Calculated properties

RbBa2PuBr8 in Pmmm / r²SCAN+rVV10 shifted to the HSE06 gap / refractive index n (λ → ∞) 1.76 / high-frequency dielectric constant 3.10 / 589 nm refractive index 1.79 / double refraction at long wavelengths 0.014 / optical birefringence at 589 nm 0.014 / Abbe's number 38
HfTi2Rh3 in P4/mmm, No. 123 / DFT-r2SCAN / real part of the dielectric function at 633 nm 1.6 / imaginary part of the relative permittivity at 633 nm 19